DFT results

NiTeSe3 (C2/m)
functional: r2SCAN
imaginary part of the interband dielectric function at 3 eV: 12
imaginary part of the interband dielectric function at 5 eV: 4.5